DFT results

Within HSE06 hybrid DFT, double perovskite strontium yttrium ruthenate is found to have a calculated E_g of 2.4 eV. Within HSE06 hybrid DFT, trigonal LaBi3O9 (P-31m, #162) is found to have a calculated E_g of 1.8 eV. Within r2SCAN+U, Cs2CuV2O8 (P21) (remark: the magnetic order is undecided) is found to have a net magnetization of 0.1 μB per atom. tetragonal LaNi3Ge3 (P4/nmm, #129) was studied in r2SCAN meta-GGA, where its E_f equals -0.5 eV per atom.